crystal & space group & functional & computed smallest valence-to-conduction band separation at the same k-point [eV] & computed band gap including spin-orbit coupling [eV] & computed SOC-corrected minimum direct gap [eV] \\
\hline
Ag2HgSiSe4 & I-42m, tetragonal & HSE & 0.99 & 0.91 & 0.91 \\